α-cristobalite SiO2(101) with 4.9 single silanols per nm², reaction O-WCl4* + Si2H6 → O-WHCl3* + SiH2(SiH3)Cl (ligand swap with a co-reactant; following O-H* + WCl5 → O-WCl4* + HCl; the grafted W is bonded to one O and one OH of the surface), 1.63 nm² cell by transition-state theory on RPBE//r2SCAN+rVV10 (remark: not checked against measurements; the reference surface relaxed to a lower form) => decadic logarithm of the rate per available site in 1/s, from the gas phase over the barrier, at 1 Torr and 100 °C -9.2, decadic logarithm of the rate per available site in 1/s, from the gas phase over the barrier, at 1 Torr and 200 °C -6.7, decadic logarithm of the rate per available site in 1/s, from the gas phase over the barrier, at 1 Torr and 300 °C -5.0, decadic logarithm of the rate per available site in 1/s, from the gas phase over the barrier, at 1 Torr and 400 °C -3.9